DFT results

Crystal & Space group & Case & Functional & Remark & Result \\
\hline
[Ge(OH)4](aq) + H2O2 ⇌ [Ge(HO2)(OH)3(H2O)](aq) & - & ligand, in any protonation state: peroxide & DLPNO-CCSD(T)/CBS//B3LYP-D4 plus ωB97M-V/SMD solvation with no outer waters & not checked against measurements, and ωB97M-V/SMD's mean absolute error on binding constants is 8.1 log units & log10 of the equilibrium constant at 25 °C -7.2 \\
cubic BAs & F-43m, #216 & Se_As, defect charge +1, concentration 1e20 cm⁻³, carrier-phonon scattering not included & HSE06 (partly with r2SCAN force constants) + T-matrix and Boltzmann transport & the same calculation in r2SCAN missed its lab check on dopants that give free carriers & reduction of the lattice thermal conductivity at 300 K 48 %; added thermal resistivity at 300 K 0.57 m K/kW \\
the reaction Mo((CH3)3CN)2* → Mo((CH3)3CN)* + (CH3)3CN* on Mo(110) & - & - & harmonic transition-state theory on optB88-vdW//rev-vdW-DF2 & the same calculation in rev-vdW-DF2 missed its lab check on barriers; a bond is so stretched that an adsorbate may be little more than its pieces; a ligand is bound by another atom than usual; the saddle is mainly another motion than the bond's breaking & log10 of the backward rate constant in s⁻¹ (300 °C, per site at unit coverages) 5.2 \\
Ir_5 cluster adsorbed on Ta(110) & - & most stable configuration found, no reaction with the surface & r2SCAN+rVV10 & this method missed its lab check & binding energy per atom against isolated adatoms (positive if bound) -0.13 eV; energy to detach one atom as an isolated adatom -0.12 eV; energy per atom relative to the bulk metal -0.72 eV; binding energy per atom against free atoms (positive if bound) 8.30 eV; energy to split into adsorbed clusters of 3 and 2 atoms 0.17 eV \\
proton bound to O at the 180° domain wall on (11-20) in R3c LiTaO3 & - & on the Y wall with the defect in charge state +1 at (0.25, 0.625, 0.875) of the paraelectric parent's rhombohedral cell, one defect every 81 Å² of wall & LDA on r2SCAN+rVV10 geometries & not checked against measurements; a deeper place may be missing; uncorrected for its images' field, which can attract the wall & binding energy to the wall (positive if they attract) 0.112 eV \\
gas-phase reaction [BeMe2]2 → 2 BeMe2 & - & - & CCSD(T)//PBE0-D3(BJ) & not checked against measurements & dissociation enthalpy at 298 K 69.9 kJ/mol \\
Ga–As oxidation by Br2(aq) in GaAs modeled as the GaCl2(H2O)-AsH2 cluster & - & explicit solvation by 3 extra waters, 1 molar etchant, oxidation in more than one elementary step & ωB97M-V/SMD//B3LYP-D4 & this method missed its lab check; the metal has fewer neighbors than in many solids, so may react far more easily than its film; the metal may hold too few waters; ωB97M-V's barriers on metals are below measured ones & Gibbs energy barrier at 25 °C (largest rise from the reactants or any minimum reached first) 107.6 kJ/mol; log10 of the Eyring rate per bond in s⁻¹ (25 °C, 1 mol/L of etchant) -6.1 \\
Si-terminated fluorite CoSi2(111) / 7 atomic planes of N-terminated rock-salt TaN(111) / Si-terminated fluorite CoSi2(111) junction & - & bottom layer first, near-coincidence cell with 9, 13 and 9 surface unit cells, strain no more than 0.4%, twist angles between neighbouring crystals' close-packed directions θ1 = 14°, θ2 = 14°, parallel lead orientations (no twin) & RPBE & the same calculation in r2SCAN missed its lab check; an idealized interface & work of adhesion (between the TaN and the upper CoSi2) 0.32 J/m² \\
gas-phase dissociative electron attachment e⁻ + InMe(NiPr2) → In(NiPr2)⁻ + CH3 & - & - & r2SCAN-D4//ωB97X-D3(BJ) & not checked against measurements & thermochemical threshold energy at 0 K 0.46 eV \\
amorphous oxide of Ga and Zn in the atomic ratio 2:1 & - & O atom (neighbours Ga at 1.83 Å (which has 4 O), Ga at 1.86 Å (4 O), Ga at 1.89 Å (4 O)), defect-free, melt-quenched sample 2 & r2SCAN ΔSCF & not checked against measurements; a learned potential made the glass & core-level O 1s binding-energy shift (relative to its element's mean in the defect-free film) 0.43 eV \\
Ni3B & Pnma, #62 & after r2SCAN structural relaxation, unit cell with c < a < b & r²SCAN & - & product ρλ of resistivity and mean free path (constant mean free path, along a) 15.9 ×10⁻¹⁶ Ω m²; product ρλ of resistivity and mean free path (constant mean free path, along b) 8.48 ×10⁻¹⁶ Ω m²; product ρλ of resistivity and mean free path (constant mean free path, along c) 9.61 ×10⁻¹⁶ Ω m²; product ρλ of resistivity and mean free path (constant mean free path, from the conductivity's mean over directions) 10.5 ×10⁻¹⁶ Ω m² \\
fluorinated m-HfO2(-111) slab with 18.3 F atoms per nm² of surface & - & surface F atom (bonded to Hf; 0.5 Å below the adsorbate-free surface's top heavy atom) beside intact adsorbed EtOH, surface concentration Γ = 0.76 nm⁻² & r2SCAN+rVV10 & the surface is metastable, as it has a lower form; a bond of the surface opens & bond length F-Hf 1.91 Å \\
SiGe (F-43m) with Al replacing 3.12% of the Si atoms (7.3×10²⁰ cm⁻³) & - & neutral dopants arranged periodically in an ordered alloy, fixed undoped r2SCAN cell, without spin-orbit interaction & TASK on r2SCAN geometries & not checked against measurements & Fermi level below the valence band edge 0.314 eV; Fermi level below the conduction band edge 1.371 eV \\
the reaction CoCp2* → Co(cyclo[CCHCHCHCH])(Cp)* + H* on Co/Si-terminated CoSi(100) precovered with 20.5 Co per nm² & - & 1.56 nm² cell & r2SCAN+rVV10//rev-vdW-DF2 & the same calculation in rev-vdW-DF2 missed its lab check on clean surfaces' barriers; the energy of spin polarization is rev-vdW-DF2's; it may split as it lands; the slab's lower magnetic state isn't used & activation barrier from the adsorbed reactant 0.17 eV \\
tetragonal (P42/nmc) HfO2 with Al on 6.25% of the cation sites and compensating vacancies on 1.56% of the O sites & - & clamped to the polar phase's (001) plane at +2% biaxial strain, in its own lowest orientation, one quasi-random Hf30Al2O63 cell & LDA & the same calculation in r2SCAN+rVV10 missed its lab check; the tetragonal cell is distorted, and is tetragonal only on average & mean static permittivity (at fixed strain) 29.9; static permittivity normal to the film (at fixed strain, with its fourfold axis in the film's plane) 34.8; lowest principal static permittivity (at fixed strain) 20.7; middle principal static permittivity (at fixed strain) 34.1; highest principal static permittivity (at fixed strain) 35.0 \\
amorphous Al2SiO5 & - & reaction Si-O + NH3 → Si-NH2 + H-O of one molecule with one Si-O bond, at one 1.61 Å bond picked as typical, with the attacked Si bonded to 4 O, and the leaving O to 1 Si and 1 Al at an angle of 150° to the bond & r2SCAN on r2SCAN+rVV10 geometries & the same calculation in r2SCAN+rVV10 missed its lab check on reaction energies; a learned potential made the glass; other bonds change too; the search is unsure in glasses with a metal; the attacked bond doesn't fully break & reaction energy (from the free gas and the empty glass, negative if favourable) 1.80 eV \\
second transition state in the aqueous cleavage of the Si-N bond of SiF-NH at a corner of the cage Si4(NH)6, whose other corners bear H (a cluster model of silicon nitride) by water (helped by H3PO4) & - & 3 further explicit waters, etchant at 1 mol/L, associative path; at this point: H transfer & B3LYP-D4/C-PCM & - & Si-N distance (bond to the leaving group) 1.736 Å; magnitude of the imaginary frequency 138 cm-1 \\
bcc Mo(110) / 9 atomic planes of O-terminated monoclinic MoO2(010) / bcc W(110) junction & - & stack listed bottom to top, 12:3:12 surface unit cells, maximum strain 3.8%, twist between close-packed rows of successive crystals 12° then 12° & r²SCAN & an idealized interface; a layer is distorted or partly rebuilt; a lower structure may exist & interlayer spacing (between the MoO2 and the upper W) 1.30 Å; shortest O-W distance (between the MoO2 and the upper W) 2.01 Å; shortest Mo-W distance (between the MoO2 and the upper W) 2.62 Å \\
2L In2S3 (α-In2Se3 type, fourfold sides outward, AbBcA BaCcB) & - & bottom-up stacking notation, uppercase anions, clamped-ion calculation with symmetric dual-gate doping and 300 K carriers & rev-vdW-DF2 with spin-orbit coupling & not checked against measurements & share of the carriers on layer 1 from the bottom with 3×10¹³ holes per cm² 0.51; share of the carriers on layer 2 from the bottom with 3×10¹³ holes per cm² 0.49; share of the carriers on layer 1 from the bottom with 1×10¹³ holes per cm² 0.51; share of the carriers on layer 2 from the bottom with 1×10¹³ holes per cm² 0.49; share of the carriers on layer 1 from the bottom with 0.3×10¹³ holes per cm² 0.51; share of the carriers on layer 2 from the bottom with 0.3×10¹³ holes per cm² 0.49 \\
bare rutile TiO2(110) & - & etch step CH3F(g) → CH3 (on 1 O) + F (on 1 Ti) (CH3F breaking its C-F bond), 1.15 nm² cell & transition-state theory on HSE06-D3(BJ)//r2SCAN+rVV10 & not checked against measurements; sensitive to the slab's thickness & log10 of the rate of crossing the barrier in s⁻¹ (from the gas at 1 Torr, per free site, 25 °C) -21.2; log10 of the rate of crossing the barrier in s⁻¹ (from the gas at 1 Torr, per free site, 250 °C) -11.5; log10 of the rate of crossing the barrier in s⁻¹ (from the gas at 1 Torr, per free site, 600 °C) -6.0; log10 of the rate constant of crossing the barrier in s⁻¹ (from the adsorbed state, 25 °C) -21.1; log10 of the rate constant of crossing the barrier in s⁻¹ (from the adsorbed state, 250 °C) -7.0; log10 of the rate constant of crossing the barrier in s⁻¹ (from the adsorbed state, 600 °C) 0.6 \\
SiCl3CH2CHCH2* fragmentation step giving CH2CHCH2* + SiCl3* on a NiSi(111) slab with an Ni/Si mixed termination & - & - & optB88-vdW//rev-vdW-DF2 & not checked against measurements & reaction energy (each species adsorbed separately) -0.96 eV \\
Ti2Ag & I4/mmm, #139 & - & r2SCAN + Boltzmann transport with electron-phonon scattering & this method missed its lab check on Hall coefficients for a constant mean free path & ordinary weak-field Hall coefficient at 295 K (negative if electron-like) (field along a) 2.67 ×10⁻¹⁰ m³/C; ordinary weak-field Hall coefficient at 295 K (negative if electron-like) (field along c) 2.38 ×10⁻¹⁰ m³/C; ordinary weak-field Hall coefficient at 295 K (negative if electron-like) (averaged over directions) 2.57 ×10⁻¹⁰ m³/C; phonon-limited Hall mobility at 295 K (from the means over directions) 11 cm²/(V s) \\
anatase TiO2:Ba (1 Ba replacing Ti, 1 O vacancy, 12-formula-unit cell) & - & energetically most favorable arrangement found, stress-free cell (P1), referred to ideal anatase axes with a ≤ b, mechanically clamped single-domain response at 0 K & r2SCAN+rVV10 with PBEsol's Born charges and ε∞ & this method missed its lab check; the anatase cell is partly reconstructed & lowest principal static permittivity 26.9; middle principal static permittivity 42.0; highest principal static permittivity 45.0 \\
amorphous In-Zn oxide (In:Zn = 1:3) & - & O atom (bonded to 1 In and 3 Zn; to 2 In and 2 Zn without the defect; 2.03 Å from the defect) at an O vacancy holding one H (charge -1; as H on metal; the missing O was bonded to 1 In and 3 Zn; nearest metals Zn at 1.5 Å, Zn at 2.0 Å, Zn at 2.1 Å, In at 2.1 Å and In at 3.5 Å) & r²SCAN & such values missed their lab check; a learned potential made the glass; it may ionize in a larger cell; metals trap two of the electrons, and in HSE06 such forms are almost never as stable as charge +1 & quadrupole coupling C_Q of ¹⁷O -0.79 MHz; field-gradient asymmetry η 0.86 \\